First-principles data

When B₃AlNSb₃ [R3m] is calculated with TM, the energy of formation is 0.67 eV per atom.

When C-type lutetium disilicate is calculated with r2SCAN+D3(BJ) (remark: doubtful: it includes the strain energy of another functional's geometry), the energy of formation is -3.52 eV per atom.

We ran HSE on ZrSrO₂Te [P4mm] (remark: doubtful: it includes the strain energy of another functional's geometry) and found that its energy of formation is -2.74 eV per atom.

When ordered MgS₀.₂₅Te₀.₇₅ [Amm2] is calculated with LDA+SOC, the energy of formation is -0.96 eV per atom.

When AgPt₂Pd₂Ba [Imm2] is calculated with r²SCAN, the energy of formation is -0.36 eV per atom.

We ran GGA-PBEsol on VHf₃C₄ [Pmmm] and found that its energy of formation is -0.79 eV per atom.

We ran HSE on PbBa₄O₅ [I4] and found that its energy of formation is -2.25 eV per atom.

We ran optB88-vdW on Zn₅Ca₃S₇Se [P3m1] (remark: doubtful: it includes the strain energy of another functional's geometry) and found that its energy of formation is -1.28 eV per atom.